Relaxed structures from a DFT study of a Si vacancy near the interface of HfO2/SiO2 on Si(110)

They can include metastable forms and reference structures, such as a clean host or a free molecule. Learned potentials proposed many of the starting structures, and made any amorphous part.

A periodic cell (H4Hf34O130Si121, charge -4), relaxed in r2SCAN:
289
Lattice="10.8885 0 0 0 11.549 0 -0.6497 0.8591 35.8661" pbc="T T T"
Si 6.686 7.95 0.242
Si 6.694 3.924 0.329
Si 7.942 5.934 0.279
Si 7.926 10.01 0.291
Si 2.559 2.077 0.44
Si 2.129 5.955 0.41
Si 2.294 9.714 0.391
Si 6.486 0.32 0.465
Si 8.056 2.027 0.509
Si 1.193 0.199 0.584
Si 1.097 3.874 0.55
Si 0.448 7.836 1.048
Si 9.534 9.66 2.036
Si 3.885 5.954 2.088
Si 9.508 6.075 2.081
Si 5.308 4.046 2.24
Si 5.271 7.9 2.151
Si 3.843 9.783 2.2
Si 5.179 0.157 2.346
Si 3.93 2.133 2.334
Si 10.716 0.121 2.437
Si 9.416 2.056 2.398
Si 10.635 4.02 2.41
Si 1.167 7.849 3.823
Si 8.113 5.988 4.02
Si 8.121 9.718 4.002
Si 6.706 4.074 4.141
Si 2.594 5.987 4.102
Si 6.67 7.854 4.075
Si 6.706 11.643 4.139
Si 2.54 2.113 4.22
Si 7.969 2.079 4.215
Si 1.222 4.063 4.232
Si 2.563 9.711 4.172
Si 1.263 0.126 4.251
Si -0.062 7.854 5.904
Si 3.95 5.937 6.045
Si 9.4 5.975 6.012
Si 5.33 7.849 6.022
Si 9.404 9.743 6.013
Si 10.741 0.147 6.102
Si 3.991 2.09 6.077
Si 9.392 2.093 6.116
Si 5.335 4.034 6.068
Si 10.745 4.038 6.148
Si 3.968 9.766 6.069
Si 5.336 11.683 6.064
Si 8.044 5.947 7.948
Si 1.243 7.86 7.916
Si 2.62 2.087 8.002
Si 6.683 4.015 8.003
Si 2.615 5.931 8.012
Si 6.652 7.847 7.962
Si 2.621 9.771 8.003
Si 8.032 9.758 7.963
Si 1.262 11.699 7.968
Si 6.677 11.703 7.995
Si 8.04 2.088 8.052
Si 1.247 4.01 8.07
Si 9.452 5.947 9.836
Si -0.146 11.683 9.818
Si 5.294 7.838 9.897
Si -0.091 7.866 9.874
Si 9.394 9.767 9.9
Si 5.31 11.706 9.917
Si 3.932 2.096 9.964
Si 9.444 2.078 9.963
Si -0.113 4.025 10.018
Si 5.349 3.991 9.957
Si 3.947 5.893 9.986
Si 3.947 9.777 9.975
Si 8.134 5.945 11.745
Si 6.742 7.825 11.735
Si 1.17 11.685 11.706
Si 2.422 2.126 11.82
Si 6.876 3.978 11.79
Si 1.271 7.821 11.818
Si 6.701 11.727 11.812
Si 8.149 2.017 11.935
Si 2.56 9.79 11.919
Si 8.07 9.777 11.878
Si 2.592 5.904 11.95
Si 1.074 4.028 12.092
Si 5.403 4.053 13.54
Si 5.187 0.379 13.58
Si 3.866 2.295 13.597
Si 5.424 7.955 13.635
Si -0.041 7.749 13.74
Si 4.126 9.863 13.696
Si -0.077 11.658 13.658
Si 4.094 5.961 13.782
Si 9.328 5.951 13.757
Si 9.516 9.644 13.79
Si 9.29 1.852 14.053
Si 10.497 3.953 14.139
O 1.27 11.8 14.659
H 5.913 0.593 14.835
H 8.335 6.172 14.849
O 6.391 8.308 14.923
O 3.303 2.739 15.124
O 5.636 3.921 15.222
O 0.828 7.783 15.179
O 8.796 9.283 15.247
O 8.329 1.4 15.345
O 3.512 5.439 15.275
O 3.881 9.631 15.328
O 0.271 4.197 15.67
Si 4.102 3.999 15.864
Si 7.319 9.173 15.915
O 6.915 10.738 16.125
Si 1.293 11.501 16.234
O 0.446 10.132 16.412
Si 7.72 0.534 16.595
Si 0.922 8.59 16.567
Si 3.474 9.841 16.855
O 2.748 11.292 16.893
O 0.604 1.148 17.011
Si -0.096 4.459 17.217
O 2.431 8.626 17.159
O 7.222 8.406 17.318
O 9.432 5.334 17.386
O 6.676 1.432 17.457
O 4.008 3.907 17.452
O 8.896 11.599 17.605
O -0.031 7.989 17.698
O 1.089 5.21 18.029
O 10.455 3.119 18.053
O 4.557 9.838 18.055
Si 0.532 1.891 18.424
O 7.078 5.847 18.636
Si 8.664 5.71 18.739
Si 6.566 1.776 19.05
O 1.972 2.299 19.06
O 9.01 7.287 19.181
Hf 6.866 7.891 19.17
Si 10.508 7.96 19.26
O 7.371 3.122 19.387
Hf 3.749 3.592 19.415
O 5.039 2.006 19.549
Hf 9.162 11.099 19.487
O -0.058 0.961 19.641
Si 1.298 5.49 19.639
O 4.771 7.838 19.633
Si 4.227 9.416 19.614
O 7.77 9.573 19.801
O 7.3 0.558 19.89
O 2.873 5.531 19.899
O 0.611 6.933 20.007
O 10.419 9.402 19.993
O 9.014 4.959 20.131
O 2.736 9.757 20.077
O 0.602 4.327 20.525
O 5.066 4.774 20.497
O 5.252 10.054 20.68
Hf 7.006 4.486 20.779
O 6.718 6.693 21.018
Hf 1.668 1.473 21.116
O 3.097 2.89 21.228
Hf 4.458 6.6 21.407
Hf 6.917 10.73 21.54
O 9.042 11.278 21.527
O 3.191 11.956 21.749
Hf 10.111 4.653 21.959
O 3.057 7.955 21.98
O 0.72 11.196 22.027
O 6.379 3.05 22.123
O 9.554 7.424 22.12
Hf 2.484 9.985 22.104
Hf 9.977 9.43 22.25
Hf 4.566 2.029 22.393
O 7.796 9.183 22.549
O 8.089 5.006 22.58
O 5.797 11.918 22.618
O 9.478 2.849 22.695
O 3.367 5.617 22.824
Hf 7.722 7.117 22.809
O 1.068 2.131 22.906
O 0.517 5.548 23.044
O 0.935 8.791 22.954
O 5.589 7.429 23.097
Hf 10.183 0.872 23.284
Hf 1.774 7.008 23.47
Hf 7.593 2.878 23.772
O 3.749 10.004 23.757
O 3.633 3.097 23.915
O 9.769 10.483 23.918
O 8.282 0.991 23.992
O 5.903 4.804 24.502
Hf 3.949 4.975 24.631
Hf 4.937 8.538 24.636
O 6.314 10.107 24.647
Hf 4.83 11.676 24.56
O 5.972 1.924 24.727
Hf 1.878 2.382 24.847
O 8.296 6.771 24.78
O 3.313 7.187 24.844
O 0.153 1.192 25.088
O 3.044 0.831 25.389
O 1.978 4.39 25.391
O 0.636 6.876 25.408
Hf 8.24 10.613 25.442
O 7.881 3.559 25.664
Hf 7.106 5.49 26.04
O 5.829 7.154 26.06
Hf 9.742 7.39 26.149
O 9.649 9.269 26.063
O 4.473 9.327 26.618
O 8.845 12.091 26.553
Hf 6.314 2.386 26.72
O 3.815 5.528 26.741
O 5.214 11.927 26.674
Hf 1.656 5.748 26.898
O 1.528 2.143 27.011
O 7.324 9.948 27.14
Hf -0.159 12.17 27.133
O 4.302 2.665 27.234
O 6.161 4.337 27.416
O 8.525 6.211 27.376
Hf 3.19 0.887 27.503
Hf 4.404 7.445 27.503
O 1.685 10.924 27.456
O 2.392 7.65 27.635
O 0.064 4.744 27.683
Hf 5.66 10.312 27.939
O -0.176 7.476 28.027
Hf 1.054 9.117 28.291
O 6.78 1.764 28.514
Hf 4.352 4.288 28.463
O 10.325 10.522 28.527
O -0.502 1.856 28.578
O 2.4 4.621 28.564
Hf 0.97 3.127 28.855
O 5.274 8.615 28.998
Hf 9.7 5.807 29.065
O 4.873 6.165 29.076
O 4.258 11.54 29.095
O 2.562 1.897 29.402
O 8.029 11.449 29.689
O 8.168 4.779 29.822
Si 9.474 10.764 29.894
Si 7.268 1.297 29.971
O 1.653 8.976 30.092
O 0.145 4.531 30.23
O 4.67 3.385 30.321
O 9.122 9.334 30.462
O 8.286 2.337 30.646
Hf 4.057 1.218 30.713
O 9.638 6.905 30.72
Hf 5.287 7.321 30.699
O 6 1.029 30.932
O -0.448 11.606 30.877
Si 8.11 3.866 31.147
O 7.134 7.698 31.156
Si 8.702 8.06 31.339
O 3.885 8.461 31.435
Si 2.285 8.543 31.538
O 0.392 2.469 31.61
Si 5.135 4.115 31.742
O 4.762 5.662 31.744
Si 0.002 4.053 31.795
O 6.728 3.988 31.964
O 1.704 7.109 32.004
Si -0.22 1.032 32.132
O 9.331 4.19 32.184
O 3.313 11.776 32.251
O 1.815 9.618 32.62
O 4.353 3.084 32.761
O 1.024 4.783 32.806
O 9.276 1.223 32.911
O 8.924 8.509 32.88
O 0.88 11.973 33.116
Si 2.207 11.062 33.226
Si 1.148 6.35 33.319
O -0.357 6.732 33.682
Si 9.39 7.727 34.217
Si 4.308 3 34.412
Si 8.926 1.17 34.49
O 2.03 6.704 34.642
O 8.176 6.795 34.738
O 2.523 10.796 34.793
O 8.106 11.347 34.778
O 5.014 1.635 34.927
O 8.118 2.518 34.902
O 2.762 2.99 34.869
O 5.06 4.354 34.901
H 5.132 8.779 34.914
O -0.562 1.213 35.246
H -0.484 4.606 35.255
O 9.919 8.722 35.365

A periodic cell (H4Hf34O130Si121, charge -3, net moment 1 μB), relaxed in r2SCAN:
289
Lattice="10.8885 0 0 0 11.549 0 -0.6497 0.8591 35.8661" pbc="T T T"
Si 6.683 7.939 0.236
Si 6.686 3.908 0.322
Si 7.931 5.918 0.269
Si 7.925 9.998 0.274
Si 2.559 2.064 0.428
Si 2.109 5.942 0.423
Si 2.289 9.707 0.389
Si 6.484 0.307 0.457
Si 8.052 2.015 0.499
Si 1.09 3.855 0.543
Si 1.19 0.192 0.576
Si 0.407 7.813 1.071
Si 9.535 9.652 2.024
Si 3.88 5.947 2.086
Si 9.498 6.051 2.072
Si 5.269 7.89 2.146
Si 5.3 4.035 2.233
Si 3.842 9.774 2.197
Si 5.176 0.147 2.338
Si 3.925 2.121 2.328
Si 10.718 0.111 2.432
Si 9.41 2.041 2.391
Si 10.633 4.002 2.407
Si 1.172 7.841 3.82
Si 8.108 5.978 4.019
Si 8.119 9.703 3.999
Si 6.702 4.063 4.133
Si 2.59 5.974 4.101
Si 6.664 7.844 4.072
Si 6.704 11.631 4.13
Si 1.259 0.117 4.249
Si 2.536 2.103 4.215
Si 7.966 2.068 4.21
Si 1.217 4.052 4.231
Si 2.563 9.706 4.169
Si -0.072 7.844 5.9
Si 3.948 5.926 6.046
Si 9.393 5.964 6.011
Si 5.325 7.84 6.022
Si 9.399 9.737 6.01
Si 3.988 2.081 6.069
Si 9.386 2.084 6.114
Si 5.334 4.025 6.062
Si 10.74 4.029 6.147
Si 3.965 9.759 6.067
Si 5.334 11.673 6.055
Si 10.737 11.689 6.099
Si 8.039 5.942 7.947
Si 1.242 7.853 7.91
Si 2.619 2.082 7.998
Si 6.678 4.01 8
Si 2.613 5.925 8.01
Si 6.648 7.841 7.962
Si 2.615 9.767 8.002
Si 8.025 9.754 7.961
Si 1.257 11.695 7.966
Si 6.672 11.699 7.989
Si 8.035 2.083 8.05
Si 1.244 4.004 8.067
Si 9.45 5.948 9.833
Si -0.148 11.685 9.82
Si 5.289 7.84 9.897
Si -0.095 7.87 9.866
Si 9.389 9.769 9.897
Si 5.307 11.705 9.914
Si 3.929 2.094 9.963
Si 9.44 2.079 9.963
Si -0.116 4.025 10.017
Si 5.347 3.99 9.954
Si 3.945 5.893 9.985
Si 3.941 9.778 9.975
Si 8.132 5.948 11.742
Si 6.739 7.829 11.735
Si 1.164 11.692 11.711
Si 2.42 2.128 11.819
Si 6.876 3.981 11.784
Si 1.267 7.826 11.814
Si 6.698 11.729 11.806
Si 8.146 2.018 11.937
Si 2.556 9.797 11.921
Si 8.069 9.781 11.877
Si 2.586 5.905 11.953
Si 1.07 4.029 12.092
Si 5.407 4.056 13.535
Si 5.186 0.384 13.574
Si 3.868 2.299 13.591
Si 5.425 7.962 13.64
Si -0.048 7.755 13.741
Si 4.125 9.869 13.7
Si -0.084 11.669 13.664
Si 4.097 5.963 13.783
Si 9.321 5.957 13.757
Si 9.513 9.654 13.794
Si 9.276 1.858 14.064
Si 10.489 3.959 14.14
O 1.264 11.815 14.662
H 5.92 0.601 14.824
H 8.326 6.179 14.847
O 6.391 8.317 14.926
O 3.309 2.741 15.121
O 5.644 3.923 15.216
O 0.828 7.79 15.174
O 3.518 5.44 15.276
O 8.79 9.3 15.25
O 3.883 9.642 15.333
O 8.314 1.415 15.359
O 0.264 4.203 15.669
Si 4.111 3.998 15.858
Si 7.314 9.188 15.919
O 6.903 10.751 16.132
Si 1.289 11.509 16.237
O 0.444 10.137 16.406
Si 7.701 0.547 16.608
Si 0.923 8.597 16.564
Si 3.472 9.851 16.858
O 2.744 11.301 16.896
O 0.594 1.147 17.021
Si -0.105 4.466 17.214
O 2.43 8.633 17.159
O 7.218 8.422 17.324
O 4.024 3.901 17.448
O 9.424 5.343 17.382
O 6.65 1.434 17.48
O 8.879 11.614 17.618
O -0.031 7.997 17.697
O 1.081 5.217 18.025
O 10.449 3.127 18.053
O 4.551 9.85 18.064
Si 0.527 1.901 18.426
O 7.072 5.857 18.645
Si 8.659 5.724 18.736
Si 6.558 1.785 19.073
O 1.969 2.307 19.061
O 9.005 7.3 19.177
Hf 6.863 7.905 19.174
Si 10.505 7.97 19.258
O 7.364 3.134 19.388
Hf 3.737 3.615 19.403
Hf 9.162 11.109 19.493
O 5.038 2.02 19.613
Si 1.288 5.496 19.635
O 4.769 7.854 19.645
Si 4.226 9.432 19.624
O -0.062 0.976 19.651
O 7.764 9.585 19.82
O 7.3 0.572 19.911
O 2.864 5.533 19.89
O 0.604 6.939 20.007
O 10.415 9.411 19.994
O 9.01 4.973 20.129
O 2.736 9.775 20.093
O 0.596 4.331 20.522
O 5.058 4.785 20.5
O 5.252 10.072 20.689
Hf 7.002 4.507 20.772
O 6.716 6.706 21.023
Hf 1.656 1.48 21.122
O 3.087 2.908 21.221
Hf 4.465 6.615 21.417
Hf 6.92 10.739 21.549
O 9.042 11.285 21.535
O 3.188 11.978 21.774
Hf 10.107 4.666 21.955
O 3.063 7.965 21.996
O 0.722 11.206 22.027
O 6.368 3.061 22.123
O 9.551 7.435 22.122
Hf 2.485 9.993 22.119
Hf 4.566 2.054 22.332
Hf 9.98 9.439 22.258
O 8.08 5.011 22.578
O 7.793 9.196 22.57
O 5.781 11.932 22.623
O 9.47 2.867 22.696
O 3.373 5.617 22.826
Hf 7.723 7.125 22.818
O 1.054 2.151 22.9
O 0.518 5.555 23.039
O 0.937 8.798 22.962
O 5.592 7.43 23.106
Hf 10.17 0.885 23.285
Hf 1.773 7.01 23.477
Hf 7.596 2.91 23.774
O 3.76 10.023 23.764
O 3.643 3.07 23.892
O 9.769 10.497 23.923
O 8.274 1.012 23.984
O 5.914 4.786 24.504
Hf 3.958 4.96 24.623
Hf 4.919 8.536 24.639
Hf 4.876 11.696 24.569
O 5.986 1.928 24.745
O 6.298 10.127 24.662
Hf 1.871 2.386 24.846
O 8.303 6.765 24.781
O 3.318 7.185 24.846
O 0.156 1.2 25.085
O 3.064 0.844 25.355
O 1.993 4.386 25.378
O 0.645 6.871 25.406
Hf 8.244 10.608 25.455
O 7.895 3.561 25.669
Hf 7.111 5.494 26.049
O 5.834 7.152 26.055
O 9.649 9.261 26.058
Hf 9.751 7.383 26.153
O 8.854 12.09 26.549
O 4.474 9.32 26.618
Hf 6.341 2.387 26.736
O 3.829 5.517 26.731
O 5.219 11.914 26.666
Hf 1.668 5.742 26.898
O 1.541 2.144 27.002
O 7.327 9.946 27.146
Hf -0.147 12.17 27.132
O 4.325 2.659 27.232
O 6.181 4.331 27.429
O 8.532 6.207 27.378
O 1.696 10.925 27.444
Hf 3.199 0.887 27.493
Hf 4.409 7.436 27.503
O 2.398 7.639 27.631
O 0.076 4.744 27.682
Hf 5.66 10.304 27.947
O -0.17 7.479 28.028
Hf 1.064 9.114 28.29
O 6.791 1.725 28.515
Hf 4.363 4.281 28.465
O 10.341 10.525 28.524
O -0.491 1.858 28.57
O 2.412 4.616 28.558
Hf 0.979 3.128 28.861
O 5.271 8.61 28.996
Hf 9.709 5.804 29.072
O 4.88 6.159 29.073
O 4.262 11.537 29.086
O 2.574 1.894 29.39
O 8.048 11.431 29.712
O 8.18 4.767 29.819
Si 9.501 10.76 29.902
Si 7.28 1.277 29.979
O 1.668 8.968 30.087
O 0.16 4.534 30.232
O 4.684 3.376 30.316
O 9.176 9.324 30.471
O 8.292 2.327 30.643
Hf 4.064 1.213 30.713
O 9.638 6.892 30.729
Hf 5.294 7.317 30.701
O 6.005 1.013 30.933
O -0.417 11.609 30.873
Si 8.12 3.856 31.146
O 7.142 7.715 31.136
Si 8.712 8.059 31.34
O 3.891 8.454 31.439
Si 2.292 8.541 31.538
O 0.409 2.472 31.606
Si 5.147 4.106 31.74
O 4.775 5.654 31.741
Si 0.014 4.054 31.798
O 6.738 3.977 31.964
O 1.705 7.113 32.014
Si -0.202 1.035 32.132
O 9.341 4.181 32.182
O 3.322 11.773 32.254
O 1.815 9.624 32.61
O 4.358 3.071 32.752
O 1.029 4.787 32.815
O 9.288 1.219 32.903
O 8.914 8.503 32.885
O 0.894 11.983 33.126
Si 2.214 11.061 33.227
Si 1.143 6.355 33.327
O -0.365 6.726 33.685
Si 9.378 7.717 34.219
Si 4.307 2.985 34.402
Si 8.924 1.163 34.478
O 2.012 6.72 34.658
O 8.164 6.778 34.73
O 2.522 10.78 34.795
O 8.103 11.34 34.763
O 5.011 1.619 34.919
O 8.114 2.51 34.892
O 2.761 2.975 34.859
O 5.056 4.34 34.894
H 5.126 8.769 34.91
O -0.57 1.205 35.246
H -0.496 4.59 35.252
O 9.898 8.704 35.38

A periodic cell (H4Hf34O130Si121, charge -3, net moment 1 μB), relaxed in r2SCAN:
289
Lattice="10.8885 0 0 0 11.549 0 -0.6497 0.8591 35.8661" pbc="T T T"
Si 7.907 5.84 0.248
Si 6.668 7.872 0.214
Si 2.576 9.782 0.247
Si 7.874 9.948 0.238
Si 6.667 3.849 0.347
Si 6.462 0.274 0.438
Si 2.534 2.043 0.414
Si 2.227 5.984 0.352
Si 1.203 0.106 0.548
Si 8.054 1.959 0.49
Si 1.127 3.904 0.526
Si 10.838 7.704 1.346
Si 3.884 5.897 2.098
Si 9.375 5.915 2.131
Si 9.408 9.629 2.071
Si 5.292 7.822 2.159
Si 3.89 9.724 2.212
Si 5.185 0.121 2.349
Si 3.9 2.075 2.324
Si 5.293 3.982 2.265
Si 9.424 1.973 2.372
Si 10.659 3.942 2.388
Si 10.729 11.57 2.414
Si 1.058 7.79 3.868
Si 8.06 5.923 4.099
Si 2.546 5.951 4.09
Si 6.646 7.804 4.103
Si 2.515 9.636 4.139
Si 8.069 9.682 4.055
Si 7.988 2.023 4.217
Si 2.517 2.056 4.217
Si 1.204 4.01 4.238
Si 6.686 3.994 4.164
Si 6.685 11.616 4.162
Si 1.242 11.614 4.252
Si 3.906 5.898 6.038
Si -0.077 7.809 5.975
Si 5.293 7.801 6.038
Si 3.922 9.709 6.048
Si 9.384 9.695 6.045
Si 3.955 2.042 6.085
Si 9.383 2.041 6.131
Si 5.296 3.987 6.075
Si 9.388 5.926 6.056
Si 5.293 11.636 6.067
Si 10.725 11.642 6.112
Si 10.73 3.987 6.161
Si 2.593 2.046 8.015
Si 6.65 3.974 8.01
Si 2.593 5.892 8.024
Si 8.014 5.905 7.972
Si 1.22 7.819 7.969
Si 6.622 7.806 7.977
Si 2.598 9.727 8.008
Si 8 9.72 7.982
Si 1.242 11.654 7.978
Si 6.642 11.66 8
Si 8.009 2.045 8.054
Si 1.228 3.97 8.084
Si -0.172 11.651 9.825
Si 9.428 5.917 9.856
Si -0.114 7.835 9.913
Si 5.269 7.806 9.914
Si 9.369 9.734 9.916
Si 5.286 11.673 9.929
Si 9.417 2.046 9.967
Si 3.909 2.062 9.976
Si -0.139 3.994 10.026
Si 5.325 3.957 9.968
Si 3.924 5.859 9.996
Si 3.923 9.745 9.982
Si 6.722 7.802 11.749
Si 1.142 11.663 11.715
Si 2.398 2.1 11.829
Si 6.859 3.951 11.792
Si 8.112 5.92 11.762
Si 1.248 7.796 11.849
Si 6.682 11.7 11.818
Si 8.128 1.991 11.945
Si 2.534 9.768 11.928
Si 8.051 9.753 11.893
Si 2.568 5.878 11.966
Si 1.051 4.003 12.1
Si 5.387 4.029 13.538
Si 5.167 0.358 13.582
Si 3.847 2.272 13.6
Si 5.407 7.94 13.651
Si 4.104 9.846 13.703
Si -0.103 11.648 13.67
Si 4.082 5.939 13.792
Si 9.305 5.938 13.774
Si -0.058 7.733 13.768
Si 9.501 9.631 13.805
Si 9.26 1.84 14.071
Si 10.474 3.94 14.145
O 1.25 11.801 14.663
H 5.895 0.572 14.836
H 8.309 6.151 14.866
O 6.371 8.306 14.938
O 3.294 2.716 15.133
O 5.632 3.892 15.217
O 0.814 7.77 15.205
O 3.508 5.414 15.288
O 8.775 9.288 15.262
O 3.86 9.624 15.337
O 8.292 1.406 15.366
O 0.257 4.189 15.672
Si 4.102 3.973 15.862
Si 7.298 9.177 15.925
O 6.889 10.74 16.146
Si 1.28 11.504 16.238
O 0.436 10.133 16.419
Si 7.683 0.54 16.616
Si 0.915 8.593 16.582
Si 3.462 9.848 16.863
O 2.737 11.3 16.896
O 0.587 1.147 17.018
Si -0.109 4.465 17.214
O 2.421 8.634 17.182
O 7.208 8.412 17.331
O 9.421 5.346 17.384
O 6.631 1.424 17.493
O 4.027 3.88 17.453
O 8.867 11.614 17.623
O -0.04 7.999 17.715
O 1.076 5.22 18.025
O 10.446 3.128 18.059
O 4.548 9.854 18.064
Si 0.526 1.901 18.423
Si 8.66 5.725 18.739
O 7.071 5.855 18.655
Si 6.553 1.785 19.085
O 1.969 2.307 19.057
O 9.001 7.3 19.19
Hf 6.864 7.907 19.181
Si 10.501 7.969 19.274
O 7.357 3.139 19.386
Hf 3.736 3.624 19.406
Hf 9.164 11.112 19.495
O -0.061 0.975 19.648
O 5.039 2.021 19.648
Si 1.287 5.497 19.633
O 4.769 7.858 19.646
Si 4.226 9.437 19.623
O 7.765 9.589 19.822
O 7.305 0.576 19.92
O 2.865 5.536 19.882
O 0.603 6.936 20.018
O 10.415 9.412 20.008
O 9.014 4.972 20.129
O 2.737 9.78 20.093
O 0.6 4.332 20.523
O 5.058 4.792 20.504
O 5.253 10.074 20.691
Hf 7.006 4.515 20.769
O 6.718 6.71 21.03
Hf 1.655 1.485 21.113
O 3.077 2.921 21.218
Hf 4.473 6.625 21.417
Hf 6.923 10.74 21.55
O 9.044 11.288 21.537
O 3.191 11.988 21.764
Hf 10.114 4.677 21.955
O 3.07 7.975 21.998
O 0.726 11.216 22.026
O 6.376 3.074 22.123
O 9.555 7.435 22.122
Hf 2.487 10.004 22.115
Hf 4.573 2.068 22.304
Hf 9.982 9.443 22.259
O 8.086 5.018 22.58
O 7.8 9.198 22.574
O 5.789 11.948 22.611
O 9.476 2.877 22.693
O 3.379 5.628 22.823
Hf 7.729 7.128 22.825
O 1.053 2.165 22.89
O 0.526 5.563 23.042
O 0.941 8.806 22.959
O 5.597 7.439 23.106
Hf 10.175 0.893 23.281
Hf 1.779 7.02 23.475
Hf 7.606 2.928 23.771
O 3.765 10.04 23.757
O 3.656 3.084 23.877
O 9.776 10.507 23.921
O 8.282 1.024 23.985
O 5.931 4.804 24.506
Hf 4.886 11.718 24.549
Hf 3.973 4.97 24.614
Hf 4.923 8.555 24.63
O 6.002 1.946 24.742
O 6.303 10.145 24.65
Hf 1.875 2.409 24.823
O 8.321 6.778 24.787
O 3.324 7.197 24.847
O 0.166 1.209 25.076
O 3.069 0.867 25.332
O 2.008 4.408 25.367
O 0.652 6.898 25.407
Hf 8.251 10.629 25.446
O 7.911 3.579 25.668
O 5.85 7.174 26.05
Hf 7.126 5.513 26.053
O 9.653 9.284 26.06
Hf 9.762 7.408 26.163
O 8.869 12.103 26.545
O 4.477 9.337 26.604
O 5.222 11.935 26.641
Hf 6.361 2.404 26.728
O 3.849 5.534 26.723
Hf 1.686 5.771 26.883
O 1.547 2.171 26.973
O 7.335 9.973 27.141
Hf -0.137 12.177 27.124
O 4.347 2.682 27.223
O 6.203 4.345 27.434
O 8.541 6.236 27.388
O 1.708 10.945 27.434
Hf 3.207 0.917 27.459
Hf 4.425 7.456 27.495
O 2.413 7.657 27.635
O 0.085 4.782 27.668
Hf 5.66 10.328 27.924
O -0.161 7.517 28.044
Hf 1.094 9.142 28.303
O 6.842 1.706 28.488
Hf 4.373 4.309 28.452
O 10.364 10.526 28.544
O -0.472 1.873 28.558
O 2.422 4.656 28.551
Hf 0.988 3.162 28.82
O 5.28 8.637 28.982
O 4.278 11.573 29.046
Hf 9.72 5.841 29.081
O 4.903 6.182 29.065
O 2.598 1.949 29.345
O 8.118 11.449 29.747
O 8.178 4.819 29.83
Si 9.569 10.785 29.944
Si 7.335 1.294 29.963
O 1.714 9.038 30.102
O 0.151 4.539 30.214
O 4.711 3.421 30.31
Hf 4.115 1.278 30.638
O 8.326 2.369 30.624
O 9.276 9.382 30.607
O 9.661 6.92 30.749
Hf 5.331 7.349 30.685
O 6.048 1.044 30.901
O -0.319 11.659 30.865
Si 8.13 3.888 31.145
O 7.175 7.78 31.105
Si 8.742 8.084 31.386
O 3.937 8.482 31.438
Si 2.341 8.595 31.548
O 0.428 2.509 31.646
Si 5.165 4.139 31.745
O 4.816 5.692 31.74
Si 0.016 4.085 31.789
O 6.753 3.984 31.974
O 1.721 7.176 32.004
Si -0.149 1.058 32.148
O 3.366 11.843 32.147
O 9.347 4.216 32.184
O 4.36 3.11 32.748
O 1.916 9.676 32.65
O 1.028 4.842 32.782
O 9.319 1.177 32.898
O 8.875 8.444 32.96
O 0.964 12.023 33.14
Si 2.32 11.149 33.172
Si 1.204 6.389 33.318
O -0.256 6.838 33.782
Si 9.369 7.683 34.299
Si 4.291 2.983 34.395
Si 8.918 1.099 34.466
O 2.164 6.627 34.605
O 2.807 10.991 34.711
O 8.065 11.291 34.736
O 2.743 2.948 34.847
O 8.216 6.635 34.761
O 5.01 1.621 34.902
O 8.134 2.458 34.89
O 5.029 4.33 34.919
H 5.074 8.69 34.918
H -0.463 4.629 35.238
O -0.587 1.076 35.251
O 9.712 8.662 35.533
